Simulation summary

At the DFT-r2SCAN level, the (10-10) facet of potassium chromium disulfide (space group P-3m1) (6.2 Å thick film) shows a net magnetic moment μ of 0.8 μB per atom.